| compound | case | method | remark | quadrupole coupling C_Q of ¹⁷O [MHz] |
|---|---|---|---|---|
| amorphous InGaZnO4 of low density (5.24 g/cm³) | O atom (bonded to 1 In, 1 Ga and 1 Zn; 2.82 Å from the defect) at an O vacancy holding one H (charge -1; as H on metal; the missing O was bonded to 2 Ga and 1 Zn; nearest metals Ga at 1.8 Å, Ga at 1.9 Å, Zn at 2.4 Å, Zn at 3.1 Å and Zn at 3.3 Å) | LAK on r2SCAN geometries | such values missed their lab check; a learned potential made the glass; metals trap two of the electrons, and in HSE06 such forms are almost never as stable as charge +1; the sign means little, as η is near 1 | -4.77 |